First-principles data

Ge2 H2 O3 (R-3, no. 148) by r2SCAN+D3(BJ) => hole effective mass mh* harmonically averaged over directions 2.458 m₀
LaBiAl2O6 (I-42m), +1.5% uniaxial strain along [100] by DFT (LDA) (remark: doubtful) => hole effective mass mh* harmonically averaged over directions 1.690 m₀
KLaHf2O6 (P4/mmm) by DFT-PBE (remark: doubtful) => hole effective mass mh* harmonically averaged over directions 1.595 m₀
Cd1 S2 Zn1 (P63mc, no. 186), (10-10) biaxial strain, ε = -1% by DFT-PBEsol => hole effective mass mh* harmonically averaged over directions 0.386 m₀, strain energy 1.689 meV/atom, ⟨σ∥⟩ (tension positive) -1.078 GPa
Al1 O3 Y1 (R-3c, no. 167) by DFT-PBE => hole effective mass mh* harmonically averaged over directions 0.935 m₀
H4 Mg3 O5 (P-3m1, no. 164), ε_[1-100] = +2%, uniaxial by PBEsol+D3 => hole effective mass mh* harmonically averaged over directions 1.242 m₀
InGaP2 (P3m1), at 6 GPa by DFT-PBE => hole effective mass mh* harmonically averaged over directions 0.241 m₀
Al2 Cu3 O6 Sc1 (C2/m, no. 12) by DFT-PBEsol (remark: doubtful) => hole effective mass mh* harmonically averaged over directions 3.541 m₀
Sc2ZnSiO6 (P-6m2) by RPBE => hole effective mass mh* harmonically averaged over directions 1.045 m₀
tetragonal BiOBr by DFT (LDA) => hole effective mass mh* harmonically averaged over directions 1.016 m₀
Cu2HgSiS4 (I-4) by DFT-PBEsol => hole effective mass mh* harmonically averaged over directions 0.284 m₀
Ge5 Si9 (C2, no. 5), (001) biaxial strain, ε = -0.8% by GFN1-xTB (tight binding) (remark: doubtful: the gap is so narrow that the bands may be inverted) => hole effective mass mh* harmonically averaged over directions 0.251 m₀
O4 Si1 Sn1 (P-3m1, no. 164) by DFT-r2SCAN => hole effective mass mh* harmonically averaged over directions 2.359 m₀
ZrSn3S8 (R-3m), -0.75% biaxial strain in the (0001) plane by DFT-PBE => hole effective mass mh* harmonically averaged over directions 0.934 m₀, strain energy 0.747 meV/atom, ⟨σ∥⟩ (tension positive) -0.660 GPa
Cd1 Mg3 Se6 Zn2 (P3m1, no. 156), at the lattice parameters of Mg3CdZn2S6 by DFT-PBE => hole effective mass mh* harmonically averaged over directions 0.463 m₀
Na6LiAuS4 (C2/m) by revPBE (remark: doubtful) => hole effective mass mh* harmonically averaged over directions 1.846 m₀